First-principles data

## monoclinic Mg<sub>4</sub>ZnSSeTe<sub>3</sub> (space group Cm, No. 8)
PBEsol results
ΔH<sub>f</sub>: -0.87 eV atom⁻¹

## trigonal BaNiBiO<sub>6</sub> (space group P312, No. 149)
HSE06 results
ΔH<sub>f</sub>: -1.01 eV atom⁻¹

## hexagonal Mg<sub>3</sub>CuAl<sub>3</sub>Si<sub>2</sub> (space group P-62m, No. 189)
rVV10 results
ΔH<sub>f</sub>: -0.09 eV atom⁻¹

## hexagonal ZrO (space group P-62m, No. 189)
MACE-MPA-0 (machine-learned potential) results
ΔH<sub>f</sub>: -2.46 eV atom⁻¹

## orthorhombic MgPb<sub>2</sub>Sn<sub>2</sub>Te<sub>5</sub> (space group Imm2, No. 44)
WC results
remark: doubtful: it includes the strain energy of another functional's geometry
ΔH<sub>f</sub>: -0.41 eV atom⁻¹

## trigonal TaTiN<sub>2</sub> (space group P321, No. 150)
HSE06 results
ΔH<sub>f</sub>: -1.42 eV atom⁻¹

## rhombohedral BaHfS<sub>3</sub> (space group R-3c, No. 167)
r2SCAN results
ΔH<sub>f</sub>: -2.16 eV atom⁻¹

## orthorhombic Sr<sub>2</sub>Zn<sub>4</sub>GaSnGe<sub>2</sub> (space group Amm2, No. 38)
PBEsol+D3(BJ) results
remark: doubtful: it includes the strain energy of another functional's geometry
ΔH<sub>f</sub>: -0.41 eV atom⁻¹